First-principles data

## ZrTiAu4 (space group P4/mmm)
r²SCAN results
principal component of the electric field gradient at the zirconium site: 0.24 ×10²¹ V/m²
absolute value of the nuclear quadrupole coupling constant of zirconium: 1.01 MHz

## cubic SrAuSi (space group P2₁3, cubic)
r²SCAN results
principal component of the electric field gradient at the gold site: 35.8 ×10²¹ V/m²
electric field gradient asymmetry η at the gold nucleus: 0.00

## hexagonal Zr₃Pt₂CuAl₃ (space group P6̄2m, hexagonal)
r²SCAN results
principal component of the electric field gradient at the platinum site: 17.8 ×10²¹ V/m²
electric field gradient asymmetry η at the platinum nucleus: 0.00

## tetragonal Nb₃Ru₂Au (space group P4/mmm, tetragonal)
r²SCAN results
principal component of the electric field gradient at the gold site: -10.7 ×10²¹ V/m²
electric field gradient asymmetry η at the gold nucleus: 0.00

## rhombohedral Ba₃ScIrO₆ (space group R3̄c, rhombohedral)
r²SCAN results
principal component of the electric field gradient at the iridium site: 3.35 ×10²¹ V/m²
electric field gradient asymmetry η at the iridium nucleus: 0.00
absolute value of the nuclear quadrupole coupling constant of iridium: 66.1 MHz
Ir NQR frequency ν_NQR (highest line): 33.1 MHz

## Sr2Pt6SiB (space group R-3m)
r²SCAN results
principal component of the electric field gradient at the boron site: 0.09 ×10²¹ V/m²
absolute value of the nuclear quadrupole coupling constant of boron: 0.088 MHz
B NQR frequency ν_NQR (highest line): 0.044 MHz

## monoclinic Ca₂Ir₂Ge₂B (space group C2/m, monoclinic)
r²SCAN results
principal component of the electric field gradient at the iridium site: 4.93 ×10²¹ V/m²
electric field gradient asymmetry η at the iridium nucleus: 0.55

## tetragonal La₂TaPt₃Si₄ (space group P4̄m2, tetragonal)
r²SCAN results
principal component of the electric field gradient at the tantalum site: 1.22 ×10²¹ V/m²
electric field gradient asymmetry η at the tantalum nucleus: 0.00

## monoclinic Ba₂AuSn (space group P2₁/m, monoclinic)
r²SCAN results
principal component of the electric field gradient at the gold site: 37.9 ×10²¹ V/m²
electric field gradient asymmetry η at the gold nucleus: 0.77
absolute value of the nuclear quadrupole coupling constant of gold: 502 MHz
Au NQR frequency ν_NQR (highest line): 275 MHz

## monoclinic K₃AuI (space group P2₁/m, monoclinic)
r2SCAN+rVV10 results
principal component of the electric field gradient at the gold site: 15.4 ×10²¹ V/m²
electric field gradient asymmetry η at the gold nucleus: 0.49
absolute value of the nuclear quadrupole coupling constant of gold: 203 MHz
Au NQR frequency ν_NQR (highest line): 106 MHz

## monoclinic Sr₈PdPt₂ (space group C2/m, monoclinic)
r²SCAN results
principal component of the electric field gradient at the platinum site: -6.56 ×10²¹ V/m²
electric field gradient asymmetry η at the platinum nucleus: 0.25

## tetragonal ZrAu (space group P4/nmm, tetragonal)
r²SCAN results
principal component of the electric field gradient at the gold site: -17.3 ×10²¹ V/m²
electric field gradient asymmetry η at the gold nucleus: 0.00

## tetragonal HfZrPt₂Cu₂In₂ (space group P4̄m2, tetragonal)
r²SCAN results
principal component of the electric field gradient at the platinum site: 0.61 ×10²¹ V/m²
electric field gradient asymmetry η at the platinum nucleus: 0.62

## monoclinic Pt₂SnGe₂ (space group C2/m, monoclinic)
r²SCAN results
principal component of the electric field gradient at the platinum site: -12.4 ×10²¹ V/m²
electric field gradient asymmetry η at the platinum nucleus: 0.28

## monoclinic HgC₂NH₈Br₃ (space group P2₁/m, monoclinic)
r2SCAN+rVV10 results
principal component of the electric field gradient at the mercury site: 35.7 ×10²¹ V/m²
electric field gradient asymmetry η at the mercury nucleus: 0.88

## orthorhombic Sr₃MgGa₃ (space group Cmcm, orthorhombic)
r²SCAN results
principal component of the electric field gradient at the magnesium site: 1.83 ×10²¹ V/m²
electric field gradient asymmetry η at the magnesium nucleus: 0.03
absolute value of the nuclear quadrupole coupling constant of magnesium: 8.78 MHz
Mg NQR frequency ν_NQR (highest line): 2.63 MHz

## orthorhombic Ca₃Pd₂Au₂Ge₄ (space group Immm, orthorhombic)
r²SCAN results
principal component of the electric field gradient at the gold site: 34.9 ×10²¹ V/m²
electric field gradient asymmetry η at the gold nucleus: 0.30

## SrIrO3 (space group C2/c)
r²SCAN results
principal component of the electric field gradient at the iridium site: 25.5 ×10²¹ V/m²
electric field gradient asymmetry η at the iridium nucleus: 0.39

## tetragonal La₂Pt₂Te (space group I4/mmm, tetragonal)
r2SCAN+rVV10 results
principal component of the electric field gradient at the platinum site: 54.8 ×10²¹ V/m²
electric field gradient asymmetry η at the platinum nucleus: 0.00

## monoclinic Cs₅HgBi₂ (space group C2/c, monoclinic)
r2SCAN+rVV10 results
principal component of the electric field gradient at the mercury site: -42.1 ×10²¹ V/m²
electric field gradient asymmetry η at the mercury nucleus: 0.61
absolute value of the nuclear quadrupole coupling constant of mercury: 394 MHz
Hg NQR frequency ν_NQR (highest line): 209 MHz

## hexagonal Zr₃Cu₂AuAl₃ (space group P6̄2m, hexagonal)
r²SCAN results
principal component of the electric field gradient at the gold site: -9.28 ×10²¹ V/m²
electric field gradient asymmetry η at the gold nucleus: 0.00
absolute value of the nuclear quadrupole coupling constant of gold: 123 MHz
Au NQR frequency ν_NQR (highest line): 61.4 MHz

## orthorhombic Sc₄AuCBi (space group Cmcm, orthorhombic)
r²SCAN results
principal component of the electric field gradient at the gold site: 36.4 ×10²¹ V/m²
electric field gradient asymmetry η at the gold nucleus: 0.39
absolute value of the nuclear quadrupole coupling constant of gold: 482 MHz
Au NQR frequency ν_NQR (highest line): 247 MHz

## monoclinic AuSnAsTe₃ (space group P2₁/m, monoclinic)
r2SCAN+rVV10 results
principal component of the electric field gradient at the gold site: -12.6 ×10²¹ V/m²
electric field gradient asymmetry η at the gold nucleus: 0.52
absolute value of the nuclear quadrupole coupling constant of gold: 167 MHz
Au NQR frequency ν_NQR (highest line): 86.9 MHz

## orthorhombic Pt₂GaSi (space group Pmmn, orthorhombic)
r²SCAN results
principal component of the electric field gradient at the platinum site: -25.3 ×10²¹ V/m²
electric field gradient asymmetry η at the platinum nucleus: 0.09

## monoclinic Cs₂Au₂Hg (space group C2/c, monoclinic)
r²SCAN results
principal component of the electric field gradient at the gold site: -23.0 ×10²¹ V/m²
electric field gradient asymmetry η at the gold nucleus: 0.47

## orthorhombic CaIr₂Al₁₀ (space group Cmcm, orthorhombic)
r²SCAN results
principal component of the electric field gradient at the iridium site: 5.27 ×10²¹ V/m²
electric field gradient asymmetry η at the iridium nucleus: 0.33

## MgAg3Au4 (space group I4/mmm)
r²SCAN results
principal component of the electric field gradient at the gold site: -6.23 ×10²¹ V/m²
electric field gradient asymmetry η at the gold nucleus: 0.93

## orthorhombic Y₂PtZn₃ (space group Pmm2, orthorhombic)
r²SCAN results
principal component of the electric field gradient at the platinum site: 34.8 ×10²¹ V/m²
electric field gradient asymmetry η at the platinum nucleus: 0.22

## monoclinic Ni₂PtCu₂Ga₂ (space group C2/m, monoclinic)
r²SCAN results
principal component of the electric field gradient at the platinum site: -15.9 ×10²¹ V/m²
electric field gradient asymmetry η at the platinum nucleus: 0.09

## orthorhombic La₂PtAu (space group Pmc2₁, orthorhombic)
r²SCAN results
principal component of the electric field gradient at the platinum site: 14.1 ×10²¹ V/m²
electric field gradient asymmetry η at the platinum nucleus: 0.83
principal component of the electric field gradient at the gold site: 15.1 ×10²¹ V/m²
electric field gradient asymmetry η at the gold nucleus: 0.77
absolute value of the nuclear quadrupole coupling constant of gold: 200 MHz
Au NQR frequency ν_NQR (highest line): 109 MHz

## orthorhombic Fr₃AuSn₄ (space group Pmmn, orthorhombic)
r²SCAN results
principal component of the electric field gradient at the gold site: -40.8 ×10²¹ V/m²
electric field gradient asymmetry η at the gold nucleus: 0.10
absolute value of the nuclear quadrupole coupling constant of gold: 539 MHz
Au NQR frequency ν_NQR (highest line): 270 MHz

## trigonal AuSnNb₂S₄ (space group P3̄m1, trigonal)
r²SCAN results
principal component of the electric field gradient at the gold site: -40.6 ×10²¹ V/m²
electric field gradient asymmetry η at the gold nucleus: 0.00
absolute value of the nuclear quadrupole coupling constant of gold: 537 MHz
Au NQR frequency ν_NQR (highest line): 269 MHz